First-principles data

According to PET-MAD-S 1.6 (machine-learned potential), the L12 TiZn$_3$(111) surface [Pm$\bar{3}$m] (4.5 Å slab) has a surface energy of 1.5 J/m2.